| formula | system | method | remark | log10 of the uptake rate ratio of Cu(111) to HfO₂ at 250 °C |
|---|---|---|---|---|
| bare Cu(111) versus amorphous HfO2 with 6.7 OH per nm² | initial uptake of MoO2Cl2 with no inhibitor, precursor at 10 Pa | transition-state theory on r2SCAN+rVV10 (no better than guessing on published processes) | this method missed its lab check on sticking probabilities; first steps on ideal surfaces, not a film's selectivity; one patch of a glass that a learned potential made; this approach missed its lab check on selectivity | -0.1 |